DFT results

At the DFT-LDA level, MoCr2Ge6 in C222, No. 21 (remark: doubtful: the gap is so narrow that the bands may be crossed or inverted) shows a theoretical lowest direct band-gap energy E_dir of 0.122 eV. At the HSE level, ordered W0.5Mo0.5Te2 in P-3m1, No. 164 (remark: doubtful: the step to a band edge, which was taken from another method's bands, may not hold here) shows a theoretical largest eigenvalue gap in the neighborhood of the Fermi level of 1.164 eV and a theoretical HOMO-LUMO gap of 1.164 eV. According to GGA-PBEsol, Se replacing F (Se_F) in lead fluoride in R-3m, No. 166 (-3% biaxial strain in the (111) plane, 1/16 doping) has a cell length a of 4.041 Å, a lattice parameter c of 11.54 Å, an average distance from the dopant site to its 10 nearest neighbors of 3.070 Å and an atomic volume change ΔΩ/Ω_0 of 9.089 %. At the PET-OMat-S (machine-learned potential) level, a neutral Al vacancy (site 3 of 6) in Al3As2Sb in P3m1 (36-atom cell, from the pure elements) shows a formation enthalpy of 3.26 eV.